Task: estimate the DFT (PBEsol) result for AlLa2O6Ru (P4/mmm) (at 7.5 GPa).
Answer: ΔV/V -3.243 %